Simulation summary

Compound, System, Theory, Height of the Ti atom above its initial position at 87.82 fs [Å], Height of the Ti atom above its initial position at 107.47 fs [Å], Height of the Ti atom above its initial position at 132.73 fs [Å], Height of the Ti atom above its initial position at 160.8 fs [Å]
"initially clean TiN(100) in which N is replaced by 3 F, 1.4 per square nanometre", "recoil ejection of Ti from the surface, kick along the outward normal to Ti, 4 Ti-N and 1 Ti-F bonds to the surface, 2.04 Å below the highest atom, 0.71 nm² cell at 0 K, one trajectory at 9.235 eV recoil", r2SCAN molecular dynamics, 3.54, 4.01, 4.52, 5.01